1. AlBiTeO6 (space group P-31c): DFT-r2SCAN mean onsite force constant of the bismuth atoms 145 N/m, mean onsite force constant of the aluminum atoms 307 N/m, mean onsite force constant of the tellurium atoms 766 N/m, mean onsite force constant of the oxygen atoms 235 N/m
2. Rh7Sc4Ge6 (space group Im-3m): DFT-r2SCAN mean onsite force constant of the scandium atoms 91 N/m, mean onsite force constant of the rhodium atoms 190 N/m, mean onsite force constant of the germanium atoms 170 N/m